Rb2ZrCl2I4 (space group C2/m), (001) biaxial strain, ε = +1%
functional: hybrid DFT (HSE06)
calculated electronic band gap: 3.0 eV

WSiO4 (space group I41md), on the lattice of RuWO4
functional: hybrid DFT (HSE06)
remark: doubtful
calculated electronic band gap: 0.7 eV

PbO (space group Pnma), -3% biaxial strain in the (100) plane, other dimensions held
functional: rVV10
calculated electronic band gap: 1.5 eV
observed: unstrained PbO (α-PbO litharge, tetragonal, P4/nmm): band gap 1.92 eV

Al3P2As (space group I-4m2), +3% biaxial strain parallel to (001), zero out-of-plane strain
functional: HLE16
calculated electronic band gap: 2.6 eV